Pd₁₃Si₂ (P-1, triclinic) / r2SCAN / mean Bader basin volume (Pd): 15.5 Å³ / mean Bader basin volume (Si): 9.3 Å³